Computed values

r2SCAN on r2SCAN+rVV10 geometries run on bare a-InGaZnO4 surface, surface In atom (bonded to 3 O, and to F of the adsorbate; 0.7 Å below the adsorbate-free surface's top heavy atom) beside reacted NF3 (split into NO (with O from the slab, on O), F (on In and Zn) and 2 × F (on Ga)), 0.86 nm⁻² coverage (remark: one small patch, and a learned potential made the glass; other products may be lower) finished: net Bader charge of the indium atom in the ground state = 1.88 e, Bader charge on In in the core-hole state, including the charge of the hole = 2.30 e
optB88-vdW//rev-vdW-DF2 run on reaction 5/2 [Al(N(CH3)2)3]2(g) + TiI4(g) → TiAl(s) + 4 Al(N(CH3)2)2I(g) + 7/2 HN(CH3)2(g) + 7/2 CH3NCH2(g) (remark: this method missed its lab check, putting depositions too far uphill) finished: reaction energy from total electronic energies = 11.07 eV, free energy of reaction, ΔG_r, at 200 °C and a partial pressure of 1 bar for each gas = 4.05 eV, free energy of reaction, ΔG_r, at 300 °C and a partial pressure of 1 bar for each gas = 2.69 eV, free energy of reaction, ΔG_r, at 400 °C and a partial pressure of 1 bar for each gas = 1.34 eV
PBE0-D3(BJ)//ωB97X-D3(BJ) run on the gas-phase silylation MoO2Cl2 + Si2H6 → MoO2(SiH3)Cl + SiH3Cl (remark: not checked against measurements; a species has a lower, rearranged form) finished: 298 K reaction enthalpy = 27.5 kJ mol⁻¹
rev-vdW-DF2//r2SCAN+rVV10 run on surface-fluorinated monoclinic HfO2(-111) (F coverage: 18.3 atoms/nm²), ligand transfer F* + AlCl(CH3)2 → Cl* + AlF(CH3)2, which hands Cl to a top Hf atom (originally bonded to 5 F and 3 O; already with 2 Cl in place of as many F; already 2.8 Å from its original site), 1.31 nm² surface cell (remark: not checked against measurements; the starting surface has a lower form; the surface is metastable, as it has a lower form) finished: initial-state adsorption energy E_ads (negative values indicate binding) = -1.16 eV, ΔE_rxn (separated reactants → separated products) = -0.08 eV, energy change from the separated reactants to the products as adsorbed, desorption not included = -1.46 eV, desorption energy of the volatile product = 1.38 eV
rev-vdW-DF2 run on reaction Ni(iPr-dad)2* → Ni(iPr-dad)* + iPr-dad* on Al/Ni-terminated NiAl(110), iPr-dad: 1,4-diisopropyl-1,4-diazabutadiene (remark: this method puts whole depositions too far uphill) finished: ΔE_r (each adsorbed species calculated separately) = -1.60 eV
LDA on r2SCAN+rVV10 geometries run on free-standing (001) slab of polar orthorhombic (Pca21) Hf0.5Zr0.5O2 with 6 cation layers, polar axis c, Hf and Zr in alternate planes, with 1 × (3 O replaced by 2 N) on each face per 26 Å² cell, faces named by its polarization as cut (remark: not checked against measurements; the film left that phase as it relaxed, and what it became depends on the search) finished: slab excess energy over the bulk crystal and isolated NH3 and H2O at 0 K, divided by the combined area of both faces = 5.081 J m-2, ΔE vs. bulk m-phase (P21/c) and free NH3 and H2O at 0 K = 1441.5 meV per cation, vacuum level on the side the polarization points toward minus that on the opposite side = 0.21 eV
rev-vdW-DF2 run on the reaction CH2CHCH2* → CH2CCH2* + H* on Si-terminated NiSi2(111) (remark: not checked against measurements) finished: ΔE_r (each adsorbed species calculated separately) = 0.18 eV
rev-vdW-DF2 run on CO/Al(111), clean surface, molecular adsorption, coverage 0.91 nm⁻² finished: minimum C-Al distance between adsorbate C and surface Al = 2.02 Å
ωB97X-D3(BJ) run on reactant-side complex (gas-phase ligand exchange, WOCl4 + AlH(CH3)2 → WH(O)Cl3 + Al(CH3)2Cl), S = 0 finished: entropy relative to the separated reactants at 298 K and 1 bar = -168.2 J/(mol K), additional inter-reactant W–Al bond distance = 2.84 Å, Mayer bond order of the additional W–Al bond between the two reactants = 0.20, additional inter-reactant O–Al bond distance = 1.87 Å, Mayer bond order of the additional O–Al bond between the two reactants = 0.60, q_Hirshfeld (first reactant fragment) = -0.08 e
r2SCAN+rVV10//rev-vdW-DF2 run on reaction Rh(Me-amd)(CO)2* + O* → Rh(CO)2* + CH3NC(CH3)(O)NCH3* on Rh(111), Me-amd: N,N'-dimethylacetamidinate (remark: the same calculation in rev-vdW-DF2 missed its lab check; only an estimate, as no saddle converged; the slab's lower magnetic state isn't used) finished: E_act vs. separately adsorbed reactants = 1.96 eV
scalar-relativistic LDA run on neutral Pd atom interacting with a neutral Re atom in vacuum, lowest electronic state found, classical scattering, repulsive part of the potential, vs. center-of-mass energy (remark: not checked against measurements) finished: momentum-transfer cross section at 100 eV = 4.88 Å², momentum-transfer cross section at 300 eV = 3.31 Å², momentum-transfer cross section at 1000 eV = 1.98 Å², momentum-transfer cross section at 3000 eV = 1.13 Å²
r2SCAN-D4//PBE0-D3(BJ) run on gas-phase reaction In(nPr)Cl2 → InHCl2 + propene (remark: not checked against measurements) finished: ΔH_298K for the reaction = 110.1 kJ mol⁻¹
r2SCAN+rVV10 with HSE06 band edges run on 2H-tungsten diselenide (space group P63/mmc), lanthanum at the tungsten position (remark: the carriers may be the host's own; not converged with the cell's size; this method missed its lab check on levels) finished: zero-phonon transition energy for electron capture by the q = 0 defect = 1.04 eV
r2SCAN+rVV10//rev-vdW-DF2 run on CH3CH2CH2C(ads) → CH3CH2CHC(ads) + H(ads) on IrAl(110) with mixed Al/Ir termination (remark: not checked against measurements) finished: ΔE_r (each adsorbed species calculated separately) = -0.17 eV
ωB97M-V//ωB97X-D3(BJ) run on formation of PtH2(CH2CHCH2)2 from Pt(CH2CHCH2)2 and H2 by gas-phase oxidative addition finished: Eckart tunneling correction factor for the highest transition state at 100 °C = 1.3, Eckart tunneling correction factor for the highest transition state at 200 °C = 1.2, Eckart tunneling correction factor for the highest transition state at 300 °C = 1.1, Eckart tunneling correction factor for the highest transition state at 400 °C = 1.1
PW6B95-D3(BJ)//ωB97X-D3(BJ) run on the gas-phase silylation ScBr3 + SiH2Cl2 → Sc(SiHCl2)Br2 + HBr (remark: not checked against measurements) finished: 298 K reaction enthalpy = 147.2 kJ mol⁻¹
HSE06 ΔSCF on r2SCAN geometries run on α-quartz silica, gallium at the silicon position complexed with sulfur at the oxygen position, charge +1, atom: S with 1 O at 1.65 Å, 1 Si at 2.25 Å and 1 Ga at 2.34 Å, part of the defect (remark: such values missed their lab check, which had only other elements) finished: S 2p binding energy minus that of sulfur substituting for oxygen in charge state 0 = 3.94 eV
r2SCAN+rVV10//rev-vdW-DF2 run on adsorbed atomic F on Si-terminated CoSi2(111) (remark: the same calculation in rev-vdW-DF2 missed its lab check on binding energies) finished: Gibbs adsorption energy within the harmonic approximation at 200 °C and 10 Pa = -3.87 eV, Gibbs adsorption energy within the harmonic approximation at 300 °C and 10 Pa = -3.67 eV, Gibbs adsorption energy within the harmonic approximation at 400 °C and 10 Pa = -3.46 eV
LDA on r2SCAN geometries run on InP (space group P63mc), inversion domain boundary of the type IDB* on (11-20) (remark: not checked against measurements) finished: fault energy per unit area = 219 mJ/m²
r2SCAN + Boltzmann transport with a constant mean free path run on Fe2P-type dinickel phosphide, crystal structure from r2SCAN (remark: this method missed its lab check; a component's sign depends on the scattering that is assumed) finished: weak-field ordinary Hall coefficient at 295 K with the magnetic field along the a axis = 1.57 ×10⁻¹⁰ m³/C, ordinary weak-field Hall coefficient at 295 K with the field along the c axis (negative for electron-like carriers) = 1.97 ×10⁻¹⁰ m³/C, orientationally averaged weak-field ordinary Hall coefficient at 295 K = 1.70 ×10⁻¹⁰ m³/C
r2SCAN+rVV10 run on surface-fluorinated wurtzite ZnO(10-10), θ(F) = 11.9 nm⁻², reaction Zn(PEt3)* + 2 F* → Zn vacancy + ZnF2(PEt3)(g) at a top Zn atom (originally bonded to 4 F and 1 O), 1.34 nm² surface cell (remark: not checked against measurements; a state may be metastable; the surface is metastable, as it has a lower form) finished: E_des of the etch product = 3.30 eV
r2SCAN run on wurtzite AlN containing 25 at.% scandium relative to total cations, (0001) film, -1% biaxial strain, one Al36Sc12N48 SQS (remark: the same calculation in r2SCAN+rVV10 missed its lab check) finished: ε_∞ perpendicular to c = 4.75, ε_∞,∥ = 4.97
ωB97M-V//ωB97X-D3(BJ) run on gas-phase dissociative ionization e⁻ + InCl2(dmae) → InCl(dmae) + Cl⁺ + 2 e⁻, dmae: 2-dimethylaminoethoxo (remark: not checked against measurements) finished: 0 K thermochemical threshold energy = 17.07 eV
CCSD(T)//ωB97X-D3(BJ) run on dissociative ionization channel e⁻ + RuH2(CO)3 → RuH2(CO)2⁺ + CO + 2e⁻ (gas phase, rearranged cation) (remark: not checked against measurements) finished: 0 K thermochemical threshold energy = 9.81 eV
HSE06 run on silicon, substitutional indium complexed with oxygen at an interstitial site, q = 0, S = 1/2, approximate Cs symmetry finished: combined contribution of all indium atoms to the net spin magnetisation = 0.14 electrons, combined contribution of all oxygen atoms to the net spin magnetisation = 0.06 electrons, combined contribution of all silicon atoms to the net spin magnetisation = 0.80 electrons
scalar-relativistic r2SCAN run on neutral Ga atom interacting with a neutral Ta atom in vacuum, lowest-lying electronic state obtained finished: energy of the HOMO with the atoms 0.8 Å apart = -4.25 eV, energy of the HOMO with the atoms 0.9 Å apart = -4.52 eV, energy of the HOMO with the atoms 1 Å apart = -4.50 eV, energy of the HOMO with the atoms 1.1 Å apart = -4.47 eV, energy of the HOMO with the atoms 1.2 Å apart = -4.05 eV, energy of the HOMO with the atoms 1.3 Å apart = -4.60 eV
rev-vdW-DF2 run on the reaction cyclo[CH2CH2CH2CH2CHCH]* → cyclo[CH2CH2CH2CHCHCH]* + H* on Cu(111) finished: transition-state C–H bond length for the bond being broken = 1.69 Å, abs(ν_imag) at the TS, rigid slab = 920 1/cm, net QTAIM charge on the adsorbate in the transition state = -0.22 e, ZPE(TS) − ZPE(reactant state) = -0.20 eV
r2SCAN run on amorphous mixed oxide of indium, gallium and zinc in the atomic proportions 1:4:1, Ga atom (bonded to 4 O; 3.81 Å from the defect) at an O vacancy holding two H (charge +2; as one H on metal and a hydroxyl; the missing O was bonded to 3 Ga; nearest metals Ga at 1.8 Å, Ga at 2.4 Å, Ga at 2.8 Å, Ga at 2.9 Å and Ga at 3.1 Å) (remark: not checked against measurements; a learned potential made the glass; without the cell's charged background, about 0.2 eV higher per unit of positive charge; with the core hole its sign may differ) finished: Ga 1s binding energy shift in the initial-state approximation, relative to the Ga mean in the pristine film = 0.10 eV, initial-state gallium 1s core-electron binding energy minus that of the same atom without the defect = -0.11 eV
a mean-field microkinetic model on rev-vdW-DF2 (worse than guessing on published processes) run on Si-terminated TiSi2(111) surface (C54 structure) dosed in turn with Ti(C6H6)2, SiHCl3 and H2 during thermal ALD of TiSi2, doses: 10 Pa for 2 s then 100 Pa for 10 s then 100 Pa for 10 s, with 5 s purges (remark: this model missed its lab check; the model has no sink for the precursor's carbon, so any that stays limits growth; saturation is unsure, as dense layers rebuild the surface; etching, with solid C favoured; that may be false, as this functional puts deposition too far uphill; the amount may depend on the film's assumed reach) finished: net Si GPC at 300 °C = -10 atoms/nm², net Ti GPC at 300 °C = -5.0 atoms/nm², net Si GPC at 400 °C = -10 atoms/nm², net Ti GPC at 400 °C = -5.0 atoms/nm²
r2SCAN on HSE06 geometries run on β-silicon nitride, manganese at the silicon position, charge 0, spin 3/2, about Cs symmetry, nucleus: N with 2 Si at 1.69 to 1.72 Å and 1 Mn at 1.85 Å, 1.85 Å from the atom with the most spin, mean of 2 alike finished: ¹⁴N NQCC = -1.09 MHz, Voronoi atomic spin population ρ = 0.082 electrons
r2SCAN run on Lu-Ag compound LuAg2 (space group I4/mmm) finished: a = 3.634 Å, unit cell dimension c = 9.112 Å [observed: a = 3.628, c = 9.113 Å (MoSi2 type)]
HSE06-D3(BJ)//r2SCAN+rVV10 run on clean Y2O3(111) surface of the bixbyite phase, reaction Y* + ZrCl4(g) → [1 Zr in Y's place, with 1 Cl adsorbed]* + YCl3(g) at a top Y atom (originally bonded to 5 O), 1.94 nm² surface cell (remark: not checked against measurements) finished: ΔE_conv = -2.02 eV